Simulation summary

Within HSE06, La on Zr's site next to N on O's site in monoclinic ZrO2 (space group P21/c) (remark: the host may rearrange around La_Zr–N_O(+5); La_Zr–N_O(+5) may not be converged; the host may rearrange around La_Zr–N_O(+4)) is found to have an ε(5+/4+) − E_v of 0.82 eV and an E_c − ε(5+/4+) of 4.39 eV.

The complex formed by a C interstitial and Cl substituting for C in 4H-SiC (space group P6_3mc, No. 186) was studied in HSE06 (remark: Cl_C–C_i(-1) has rearranged away from the named sites; shallow levels aren't counted), where its lower limit of the stable charge-state range equals -1 e.

a CaGa4O7(110) slab (space group C2/c, No. 15) (O-terminated, with Ga and O beneath, from the bulk band edges) was studied in r2SCAN, where its IP equals 6.9 eV.

Within r2SCAN+U, the (01-1) face of W2O2(PO4)(P2O7) (space group P-1, No. 2) (O-terminated, with O (out of 3 O), WOP, O, 2 O (out of 3 O) and O beneath) is found to have an outward displacement of the outermost O atoms relative to the slab centre of -0.02 Å.